compound & case & functional & shortest Br–O bond length, q = +7 [angstrom] & displacement of Br from the lattice site in charge state +7 [angstrom] \\
\hline
B-tantalum pentoxide & Br replacing O, 4e Wyckoff site, 2 Ta neighbours, mean distance 1.91 Å & DD-RSH-CAM & 1.68 & 2.25 \\